At the transition-state theory on HSE06-D3(BJ)//r²SCAN+rVV10 with a CCSD(T) cluster correction level, the etch step (*O)SiF3 + CH2F2(g) → *OCH2F + SiF4(g) (CH2F2 breaking the last Si-O back bond; once the site has reacted with 2 HF) on α-cristobalite SiO2(101) slab terminated by 4.9 single Si–OH groups per nm² of surface (lateral cell size: 1.63 nm²) (remark: r2SCAN+rVV10 missed its lab check on barriers) shows a log₁₀ of the barrier-crossing rate (s⁻¹ per free site) from the gas phase at 25 °C and 1 Torr of -40.6, a log₁₀ of the barrier-crossing rate (s⁻¹ per free site) from the gas phase at 250 °C and 1 Torr of -23.2, a log₁₀ of the barrier-crossing rate (s⁻¹ per free site) from the gas phase at 600 °C and 1 Torr of -13.7, a log10 of the forward rate constant (s⁻¹) at 25 °C, starting from the adsorbed reactant of -34.8, a log10 of the forward rate constant (s⁻¹) at 250 °C, starting from the adsorbed reactant of -15.6 and a log10 of the forward rate constant (s⁻¹) at 600 °C, starting from the adsorbed reactant of -5.2.

At the transition-state theory on RPBE//r²SCAN+rVV10 level, the etch step (*Si)2(*SiF)SiF + H2O(g) → (*Si)2SiF(OH) + *SiHF (H2O breaking the Si-Si dimer bond) on Si(100)-2×1 with the dangling bond of every dimer atom saturated by one F (lateral cell size: 1.18 nm²) (remark: r2SCAN+rVV10 missed its lab check on barriers) shows a log₁₀ of the barrier-crossing rate (s⁻¹ per free site) from the gas phase at 25 °C and 1 Torr of -17.5, a log₁₀ of the barrier-crossing rate (s⁻¹ per free site) from the gas phase at 250 °C and 1 Torr of -9.0 and a log₁₀ of the barrier-crossing rate (s⁻¹ per free site) from the gas phase at 600 °C and 1 Torr of -4.4.

At the transition-state theory on HSE06-D3(BJ)//r²SCAN+rVV10 with a ωB97M-V cluster correction level, the reaction GeCl4(g) → GeCl3* + Cl* (dissociative adsorption) at the two atoms of one dimer (bare Ge and bare Ge) on H-terminated Si(001)-(2×1) except at the reaction site (2.36 nm² simulation cell) (remark: r2SCAN+rVV10 missed its lab check on barriers) shows a log10 r (r in s⁻¹ per free site), from the gas phase at 1 Torr and 400 °C of 3.0, a log10 r (r in s⁻¹ per free site), from the gas phase at 1 Torr and 600 °C of 2.8, a log10 r (r in s⁻¹ per free site), from the gas phase at 1 Torr and 800 °C of 2.6, a log10 r (r in s⁻¹ per free site), from the gas phase at 1 Torr and 1000 °C of 2.6, a base-10 logarithm of the rate constant (s⁻¹) at 400 °C, with the adsorbed state as the initial state of 10.1 and a base-10 logarithm of the rate constant (s⁻¹) at 600 °C, with the adsorbed state as the initial state of 10.6.